α-cristobalite SiO2(101) with a single-silanol density of 4.9 nm⁻², band of the Si-O stretch of O bonded to Hf and Si (mixed with the Hf-O stretch of O bonded to Hf and Si; one mode per cell) at the reacting site after the step O-HfCl3* + H2Se → O-HfCl2(SeH)* + HCl (earlier: HfCl4 binds at O-H and loses Cl as HCl), simulation cell of 1.6 nm² / r²SCAN+rVV10 (remark: the product may have lower forms) / average length of the stretching bonds 1.618 angstrom / bond-parallel Cartesian force constant k∥ between the two bonded atoms 23.8 eV/Å² / contrib. of named motion to band 53 %
C (space group Fd-3m), substitutional Te atom, defect charge +1, spin moment 1 μB, 1×10²⁰ defects per cm³, phonon-electron scattering not included / HSE06 (partly with r²SCAN force constants) + T-matrix and Boltzmann transport (remark: the same calculation in r2SCAN missed its lab check on dopants that give free carriers; leaves out scattering by the defect's spin or reorientation; from a small supercell, whose images affect the defect strongly) / phonon thermal conductivity at room temperature with the defect's mass mismatch but unchanged force constants 557 W m⁻¹ K⁻¹ / LTC at room temperature with the defect modelled solely by changes in interatomic force constants 472 W m⁻¹ K⁻¹
MgO (space group Fm-3m), complex of Mg-site Ti and a missing O atom, charge +1, spin 1/2, about C2v symmetry, nucleus: Mg with 5 O at 2.06 to 2.10 Å, 4.23 Å from the atom with the most spin / HSE / ²⁵Mg nuclear quadrupole coupling constant 3.49 MHz / EFG asymmetry parameter η 0.08 / Voronoi spin population of the atom -0.017 electrons / site-projected net spin of s character (PAW sphere) -0.001 electrons / atomic p spin population ρp (PAW sphere) -0.001 electrons
step NH2* + O* → NH* + OH* on ZrSi2(021) in the setting with c < a < b, Si-terminated / harmonic transition-state theory on rev-vdW-DF2 (remark: this method missed its lab check on barriers) / common logarithm of the rate constant of the forward reaction in s⁻¹ per site, at 200 °C and unit coverages 4.0 / common logarithm of the rate constant of the forward reaction in s⁻¹ per site, at 300 °C and unit coverages 5.5 / common logarithm of the rate constant of the forward reaction in s⁻¹ per site, at 400 °C and unit coverages 6.6 / log10 of the reverse rate coefficient in s⁻¹ per surface site at 300 °C, for unit coverages of the reacting species 9.7
reaction Ni(CH2CHCH2)(Cp)* → Ni(cyclo[CCHCHCHCH])(CH2CHCH2)* + H* on Ni/Si-terminated NiSi(111) precovered with 1.7 CH2CHCH2 per nm², A = 1.16 nm² / RPBE//rev-vdW-DF2 (remark: the barrier may be far too high, as the path may not begin at the reactant's lowest pose; it binds differently on the clean surface) / difference in gas-referenced transition-state energy between the covered and clean surfaces (covered − clean) 0.13 eV
AlSb (space group F-43m), Al-site Ag / DD-RSH-CAM (remark: spin-orbit coupling matters here, and is left out; may be too deep; less sure for a partly filled d or f shell) / (-/2-) double acceptor level above the valence band 0.81 eV / (-/2-) double acceptor level below the conduction band 0.98 eV
the reaction CHCHCCH(O)CH2CH2CCH* → CHCHCCH(O)CH2CH2CC* + H* on Rh(100) / harmonic transition-state theory on optB88-vdW//rev-vdW-DF2 (remark: the same calculation in rev-vdW-DF2 missed its lab check on barriers) / lg(k_fwd/s⁻¹) at 200 °C 6.3 / lg(k_fwd/s⁻¹) at 300 °C 7.6 / lg(k_fwd/s⁻¹) at 400 °C 8.5 / log10 of the reverse rate coefficient in s⁻¹ per surface site at 300 °C, for unit coverages of the reacting species 6.4
InAs (space group F-43m) doped with Sn to 1.1×10²¹ cm⁻³ (6.25% substitution of As), periodic impurity array (q = 0), undoped r2SCAN+rVV10 latt. params., w/o SOC / LAK on r²SCAN geometries (remark: not checked against measurements) / hole Fermi energy Ev − EF of the undoped host at equal hole density in the rigid-band approximation 0.273 eV / N(EF) of the undoped host with rigid bands at the same hole concentration 6.5e+21 per eV per cm³
bare AlN(10-10), As atom (in AsH2; bonded to 2 H, and to 2 Al of the surface) of reacted AsH3 (split into AsH2 (on Al) and H (on N)), coverage 1.08 per nm² / r²SCAN ΔSCF on r²SCAN+rVV10 geometries (remark: not checked against measurements; other products may be lower) / As 3d5/2 chemical shift referenced to the arsenic atom bonded to 3 H in the free AsH3 molecule -2.38 eV / initial-state term of ΔEB(As 3d5/2) relative to As attached to 3 H in AsH3 gas -0.13 eV / core-hole screening part of the As 3d5/2 CLS relative to As coordinated to 3 H in an isolated AsH3 molecule -2.25 eV
O interstitial in amorphous In-Ga-Zn-O (In:Ga:Zn = 2:1:2), mean value over the sites / HSE06 (relaxed in HSE06) + transition-state theory with r²SCAN prefactors (remark: a learned potential made the glass; not checked against measurements; it may sooner change its charge at some sites; a lower hop is often missed) / log10 of the lowest-barrier jump rate of the surplus oxide ion, s⁻¹, charge state -2, T = 100 °C 4.7 / log10 of the lowest-barrier jump rate of the surplus oxide ion, s⁻¹, charge state -2, T = 250 °C 7.0 / log10 of the lowest-barrier jump rate of the surplus oxide ion, s⁻¹, charge state -2, T = 400 °C 8.3
iPrOH adsorbed on Ge(100)-(2×1), with one OH and one H on each dimer, and every OH on the same side of the row, undissociated, 0.78 molecules/nm² / RPBE-D3//r²SCAN+rVV10 (remark: not checked against measurements) / adsorption energy E_ads (negative = exothermic) -0.75 eV
hexagonal La2O3 (space group P-3m1), C on O's site, charge 0, spin 1, on the O site with 6 La at a mean 2.73 Å, about C2h symmetry, nucleus: O with 4 La at 2.34 to 2.44 Å, 5.08 Å from the atom with the most spin, mean of 2 alike / r²SCAN on HSE06 geometries (remark: in a test radical the isotropic part was over 25% off the all-electron value) / isotropic ¹⁷O HFCC -1.43 MHz / anisotropic ¹⁷O hyperfine coupling constant b (A∥ = a + 2b) -0.61 MHz
underdense amorphous InGaZnO4 of density 4.75 g/cm³, O atom (of a hydroxyl; neighbours Ga at 1.91 Å (which has 4 O), Zn at 1.93 Å (3 O); H at 0.994 Å; 0.99 Å from the defect) at two interstitial H from a split H2 (charge 0; as one H on metal and a hydroxyl; the metals nearest to either H are Zn at 1.6 Å, Ga at 2.5 Å, Zn at 2.5 Å, Ga at 3.2 Å and In at 3.7 Å) / r²SCAN (remark: not checked against measurements; a learned potential made the glass; with the core hole its sign may differ) / initial-state O 1s core-level binding energy shift relative to the O average in the defect-free film 1.04 eV / ΔEB(O 1s, initial state) with respect to the same site in the defect-free cell 0.96 eV
O-covered Pt(111) (0.25 ML, fcc sites, 2×2), C atom (in C3H9Si; bonded to 3 H and Si; one of 3 alike) of reacted SiMe3Cl (split into C3H9Si (on O) and Cl (on Pt)), at a coverage of 0.94/nm² / PBEsol ΔSCF on r²SCAN+rVV10 geometries (remark: its lab check passed, but had no case like this; other products may be lower) / C 1s core-level binding energy relative to EF (calibrated against one experimental peak) 283.24 eV
the reaction SiH3N(CH3)2* → N(CH3)2* + SiH3* on Co/Si-terminated CoSi(100) precovered with 3.2 Me-amd per nm², 1.56 nm² cell, Me-amd: N,N'-dimethylacetamidinate / r²SCAN+rVV10//rev-vdW-DF2 (remark: the same calculation in rev-vdW-DF2 missed its lab check on clean surfaces' barriers; the layer has a lower arrangement that the search missed; the energy of spin polarization is rev-vdW-DF2's; only an estimate, as no saddle converged; the slab's lower magnetic state isn't used; the clean surface's cell may differ in width) / difference in gas-referenced transition-state energy between the covered and clean surfaces (covered − clean) 2.45 eV
amorphous oxide of In and Zn in the atomic ratio 5:1, O atom (bonded to 3 In and 1 Zn; 2.29 Å from the defect) at an O vacancy holding one H (charge -1; as H on metal; the missing O was bonded to 4 In; nearest metals In at 1.7 Å, In at 2.4 Å, In at 2.4 Å, In at 2.8 Å and Zn at 3.4 Å) / r²SCAN (remark: such values missed their lab check; a learned potential made the glass; metals trap two of the electrons, and in HSE06 such forms are almost never as stable as charge +1) / C_Q(¹⁷O) 3.19 MHz / EFG asymmetry parameter η 0.35